First-principles data

[HSE06 on r2SCAN geometries] InGaZnO4 (amorphous, low density, 5.53 g/cm³), Ga atom (bonded to 4 O; 2.93 Å from the defect) at interstitial H (charge -1; as a hydroxyl; nearest metals Zn at 2.6 Å, In at 2.8 Å, Ga at 2.9 Å, Ga at 2.9 Å and In at 3.1 Å) (remark: such values missed their lab check; a learned potential made the glass; it may ionize in a larger cell; metals trap two of the electrons, and in HSE06 such forms are almost never as stable as charge +1): quadrupole interaction constant C_Q of the ⁷¹Ga nucleus = -25.7 MHz